{"compound": "zinc-blende HgTe", "system": "biaxially strained by -2.4% in the (001) plane", "method": "SOGGA", "lowest optical phonon at the zone centre (negative if imaginary) [cm⁻¹]": 114.0}